Crystal & Symmetry & Case & Functional & Calculated minimum direct band gap [eV] & lab value \\
\hline
ScInAl2N4 & P-4m2 & +1.2% biaxial strain in the (100) plane & DSH & 3.338 & - \\
4H-ZnS & P6$_3$mc & under uniaxial strain of +1.6% in the [0001] direction & GLLB-SC & 3.570 & unstrained ZnS (4H, P63mc): band gap = 3.85 eV \\
zinc-blende CdTe & F-43m & +3% strain along [001], no Poisson relaxation & MS2 & 0.909 & unstrained CdTe (zinc blende, F-43m): band gap = 1.5 eV \\
ferroelectric LiTaO$_3$ & R3c & P = 15 GPa & HSE06 & 5.842 & LiTaO3 (R3c) at ambient pressure: smallest direct gap = 4.9 eV (298 K) \\
CdGeN$_2$ & I-42d & - & HSE06 & 2.047 & - \\
TiSe$_2$I$_2$ & C2/m & with the lattice vectors of ZrSe$_2$I$_2$ & HSE06+D3 & 1.748 & - \\
SrPt$_3$O$_6$ & Cmmm & - & HSE06 & 0.885 & - \\
SnO & Pmn2$_1$ & - & DD-r2SCANH & 3.110 & SnO (P4/nmm): smallest direct gap = 2.27 eV \\